Formula, Case, Method, Remark, Isotropic hyperfine coupling constant of ¹⁷⁷Hf [MHz], Dipolar ¹⁷⁷Hf hyperfine coupling constant T (A∥ = a_iso + 2T) [MHz]
monoclinic hafnium oxide, "pair made of an oxygen-site vacancy and substitutional calcium on the hafnium site, charge -1, spin 1/2, on the O site with 3 Hf at a mean 2.08 Å, about C1 symmetry, nucleus: Hf with 6 O at 2.04 to 2.23 Å, 3.44 Å from the atom with the most spin", r2SCAN on HSE06 geometries, "hardly checked against measurements for such a metal; the orbital term is left out, and may be large; the isotropic part lacks core polarization", 107, 10.4